DFT results

| Formula | Space group | Method | Field gradient Vzz (O) [×10²¹ V/m²] |
|---|---|---|---|
| Sc6Sn2CO | Fm-3m | DFT-r2SCAN | 0.00 |